Computed values

compound	symmetry	system	functional	remark	result
orthorhombic ordered MgTe0.75S0.25	Pmn21	vanadium substitutional on magnesium, Wyck. 2a, frac. coords. 0 0.83 0.45	r2SCAN+rVV10 with HSE06 band edges	-	number of singly occupied orbitals in the +1 charge state 2; number of singly occupied orbitals in the 0 charge state 3; number of singly occupied orbitals in the -1 charge state 4
Ba3Zr2O7	I4/mmm	(100) surface, ending in Ba3Zr2O7 over Ba3Zr2O7	r²SCAN	-	outward displacement of the outermost Ba atoms relative to the slab centre -0.15 Å; outward displacement of the outermost Zr atoms relative to the slab centre -0.13 Å
trigonal Sc4In2O9	P-3c1	V_Sc, Wyckoff position 4d (1/3, 2/3, 0.31)	r2SCAN with HSE06 band edges	-	emission linewidth at 300 K for electron capture by the -2 charge state 0.69 eV
rhombohedral Mg3In2Se6	R3	(11-20) surface, outermost layer Se (out of Mg2Se2), subsurface Mg (out of MgSe) and In2Se3, from the bulk band edges	r2SCAN+rVV10	-	ionization energy 5.97 eV
monoclinic Cu2Al2SeS3	C2	S_Se, defect formation energy minimized over growth conditions	r2SCAN with HSE06 band edges	-	E_form at the VBM (q = 0) 0.00 eV; E_form at the VBM (q = -1) 3.30 eV; E_form at the VBM (q = -2) 5.87 eV
CaSnF6	Fm-3m	interstitial F	HSE06	-	(+1/0) level relative to the valence band maximum 0.74 eV; (+1/0) level's depth below the conduction band minimum 7.36 eV; (0/-1) level relative to the valence band maximum 2.91 eV; (0/-1) level's depth below the conduction band minimum 5.19 eV
C16H12CdN10S2	P-1	(011) surface, ending in H over CH, from the bulk band edges	HSE06	-	ionization energy 6.30 eV
K2ThSeS2	C2/m	Th on K's site, site 2d at 0 0.5 0.5, in the growth that favours it most	r2SCAN+rVV10 with HSE06 band edges	-	E_form at the VBM (q = +3) -6.77 eV; E_form at the VBM (q = +2) -4.34 eV; E_form at the VBM (q = +1) -1.54 eV; E_form at the VBM (q = 0) 1.54 eV; E_form at the VBM (q = -1) 5.00 eV; E_form at the VBM (q = -2) 8.74 eV
β-Ga2O3	C2/m	Cl on O's site next to Cl on O's site	r²SCAN	-	relative energy of the most stable configuration found at 3.92 Å separation (q = +2, closest pair set to zero) -0.03 eV
InGaZnO4	P2/m	Zn on Ga's site next to a vacancy of In, an ordered alloy	r²SCAN	Zn_Ga–v_In(-4) can rearrange into a lower defect; Zn_Ga–v_In(-4) may not be converged; Zn_Ga–v_In can rearrange into a lower defect	(-3/-4) level relative to the valence band maximum 1.18 eV
monoclinic Ba2LaNbO6	C2/m	N_O, on the 8j site with fractional coordinates 0.04, 0.27, 0.32	r2SCAN with HSE06 band edges	further charges may be stable	emission linewidth at 300 K for electron capture by the 0 charge state 0.69 eV
orthorhombic Ag2CdGeTe2Se2	Fmm2	V_Se, defect formation energy minimized over growth conditions	r2SCAN+rVV10 with HSE06 band edges	further charges may be stable	E_form at the VBM (q = 0) 1.51 eV
cubic Rb3BiSe3	P213	(110) surface, outermost layer Se, subsurface Rb, from the bulk band edges	HSE06	-	ionization energy 5.32 eV
monoclinic Ni2Ge3O8	C2/m	(110) surface, outermost layer O, subsurface O and Ni, from the bulk band edges	HSE06	-	EA 4.07 eV
orthorhombic YOF (yttrium oxyfluoride)	Pnma	Pm_Y, defect formation energy minimized over growth conditions	r2SCAN with HSE06 band edges	further charges may be stable	E_form at the VBM (q = 0) 0.14 eV; E_form at the VBM (q = -1) 6.28 eV; E_form at the VBM (q = -2) 12.55 eV; E_form at the VBM (q = -3) 18.77 eV; E_form at the VBM (q = -4) 25.15 eV
BiRuO5	P1	(001) surface, ending in O over 2 O, from the bulk band edges	HSE06	-	ionization energy 7.92 eV
tetragonal YZnAsO	P4/nmm	C_As	HSE06	-	(0/-1) level relative to the valence band maximum 0.00 eV; (0/-1) level's depth below the conduction band minimum 1.79 eV
tetragonal GdNbO4 (gadolinium niobate)	I41/a	(101) surface, outermost layer GdO, subsurface O	r²SCAN	-	γ_surf 1.19 J m-2
monoclinic VP4 (vanadium tetraphosphide)	C2/c	(001) surface, outermost layer 2 P, subsurface V	r²SCAN	-	surface LUMO depth below the bulk conduction band minimum 0.17 eV; average surface stress (fxx + fyy)/2 (positive in tension) 1.0 N/m
tetragonal Ba2CaO2F2	I4/mmm	(103) surface, outermost layer a half layer of O, subsurface F	r²SCAN	-	surface LUMO depth below the bulk conduction band minimum 0.59 eV; average surface stress (fxx + fyy)/2 (positive in tension) -0.5 N/m
orthorhombic InAl2N3	Cmc21	(110) surface, outermost layer InAlN, subsurface N	r²SCAN	-	γ_surf 2.05 J m-2
Pb0.743Cd0.257Te	Fm-3m	random alloy	r2SCAN+rVV10	The semilocal gap was 0.16 eV narrower at other k-points than at the end members' valleys, so the gap is too wide by about that	formation energy from the elements -0.46 eV atom⁻¹
G-phase Ti6Ni7Al16	-	(100) surface, outermost layer a half layer of Ni, subsurface Ti	r²SCAN	-	WF 4.50 eV
YZr4N4	I4/m	(310) surface, ending in YZr4N4 over YZr4N4	r²SCAN	-	γ_surf 1.46 J m-2
rhombohedral RbTmS2	R-3m	(10-11) surface, outermost layer a half layer of Rb, subsurface S	r2SCAN+rVV10	4f levels left out	average surface stress (fxx + fyy)/2 (positive in tension) 0.5 N/m
Y2MnCoSi2C	Cm	(20-1) surface, ending in Si over Co	r²SCAN	-	WF 4.70 eV
rhombohedral Y2(CN2)3 (yttrium carbodiimide)	R-3c	Zr_Y	r2SCAN with HSE06 band edges	-	(-2/-3) level relative to the valence band maximum 5.03 eV; (-2/-3) level's depth below the conduction band minimum 0.19 eV
orthorhombic BaHf2F11	Ibam	(001) surface, outermost layer a half layer of F, subsurface 2 F and Hf2F3	r²SCAN	The work function lies outside the usual range, so it may be wrong	WF 10.62 eV
Cd4TeSe2S	I-42m	(110) surface, ending in Cd2TeS over Cd, from the bulk band edges	HSE06	-	EA 4.60 eV
orthorhombic CmSeI	Pmmn	-	HSE06	-	calculated monolayer energy gap 3.25 eV
skutterudite iridium triphosphide	-	N_P	r2SCAN with HSE06 band edges	-	zero-phonon transition energy for hole capture by the q = -2 defect 0.50 eV; lattice reorganization energy λ (h⁺ capture, initial q = -2) 0.29 eV; ⟨ħω⟩ (h⁺ capture, initial q = -2) 30 meV; lower bound on the Huang–Rhys factor S for hole capture in charge state -2 9.5; classical barrier height Eb for nonradiative h⁺ capture at q = -2 0.04 eV
monoclinic Sm2CoScO6	P21/c	-	r2SCAN+U	-	formation energy from the elements -3.23 eV atom⁻¹